Relaxed structures from a DFT study of a free-standing 3.06 nm thick (11-20) film of WC (P-6m2); 21 atomic layers

They can include metastable forms, forms that only their symmetry keeps from distorting, and reference structures, such as a clean host or a free molecule. Many lattices were held, and may come from another functional.

A film (21 C and 21 W atoms), relaxed in PBEsol:
42
Lattice="2.8405 0 0 0 5.0513 0 0 0 44.2" pbc="T T F"
W 0 0.089 7.721
C 1.42 1.544 7.781
W 0 2.524 9.058
C 1.42 4.191 9.062
W 0 0 10.519
C 1.42 1.685 10.52
W 0 2.531 11.958
C 1.42 4.211 11.963
W 0 0.005 13.409
C 1.42 1.684 13.406
W 0 2.532 14.855
C 1.42 4.213 14.857
W 0 0.006 16.305
C 1.42 1.688 16.303
W 0 2.533 17.753
C 1.42 4.214 17.753
W 0 0.007 19.203
C 1.42 1.689 19.201
W 0 2.532 20.652
C 1.42 4.213 20.651
W 0 0.006 22.1
C 1.42 1.688 22.1
W 0 2.532 23.548
C 1.42 4.213 23.549
W 0 0.007 24.997
C 1.42 1.689 24.999
W 0 2.533 26.447
C 1.42 4.214 26.447
W 0 0.006 27.895
C 1.42 1.688 27.897
W 0 2.532 29.345
C 1.42 4.213 29.343
W 0 0.005 30.791
C 1.42 1.684 30.794
W 0 2.531 32.242
C 1.42 4.211 32.237
W 0 0 33.681
C 1.42 1.685 33.68
W 0 2.524 35.142
C 1.42 4.191 35.138
C 1.42 1.544 36.419
W 0 0.089 36.479

A film (21 C and 21 W atoms, net moment 0.5 μB), relaxed in r2SCAN:
42
Lattice="2.8405 0 0 0 5.0513 0 0 0 44.2" pbc="T T F"
W 0 0.089 7.615
C 1.42 1.548 7.673
W 0 2.518 8.964
C 1.42 4.188 8.961
C 1.42 1.681 10.436
W 0 5.046 10.435
W 0 2.527 11.884
C 1.42 4.21 11.89
W 0 0.001 13.347
C 1.42 1.683 13.342
W 0 2.529 14.802
C 1.42 4.213 14.804
W 0 0.006 16.262
C 1.42 1.69 16.262
W 0 2.533 17.721
C 1.42 4.217 17.722
W 0 0.008 19.182
C 1.42 1.694 19.181
W 0 2.535 20.641
C 1.42 4.22 20.641
W 0 0.009 22.1
C 1.42 1.695 22.1
W 0 2.535 23.559
C 1.42 4.22 23.559
W 0 0.008 25.018
C 1.42 1.694 25.019
W 0 2.533 26.479
C 1.42 4.217 26.478
W 0 0.006 27.938
C 1.42 1.69 27.938
W 0 2.529 29.398
C 1.42 4.213 29.396
W 0 0.001 30.853
C 1.42 1.683 30.858
W 0 2.527 32.316
C 1.42 4.21 32.31
C 1.42 1.681 33.764
W 0 5.046 33.765
W 0 2.518 35.236
C 1.42 4.188 35.239
C 1.42 1.548 36.527
W 0 0.089 36.585
